Calculations on a surface O atom (bonded to H and Si, and to Al of the adsorbate; 0.1 Å above the adsorbate-free surface's top heavy atom) beside intact adsorbed Al(NMe2)3 on silanol-terminated SiO2 (α-cristobalite, (101) face) with 4.9 single ≡Si–OH sites per nm² (coverage 0.61 per nm²) with r2SCAN ΔSCF on r2SCAN+rVV10 geometries (remark: its lab check passed, but had no case like this; at best metastable, as a reacted form is lower) yield a binding energy Eb of the oxygen 1s level with respect to the vacuum level of the surface without adsorbates (calibrated to one measured line) of 539.97 eV, a ΔEB(O 1s) relative to the substrate line of 2.00 eV, an initial-state component of the O 1s binding energy shift with respect to the substrate line of 1.85 eV and a relaxation contribution to the O 1s chemical shift with respect to the substrate peak of 0.15 eV.

Calculations on an O atom (in HHfI2O; bonded to H and Hf, and to Hf of the surface) of the adsorbed product of the step O-HfI3* + H2O → O-HfI2(OH)* + HI (earlier: HfI4 binds at O-H and loses I as HI) on surface-hydroxylated m-HfO2(-111) (2.3 OH_t and 2.3 OH_br per nm²) (coverage 0.76 per nm²) with PBEsol ΔSCF on r2SCAN+rVV10 geometries (remark: its lab check passed, but had no case like this; the product may have lower forms) yield a binding energy Eb of the oxygen 1s level with respect to the vacuum level of the surface without adsorbates (calibrated to one measured line) of 536.90 eV and a ΔEB(O 1s) relative to the substrate line of 1.55 eV.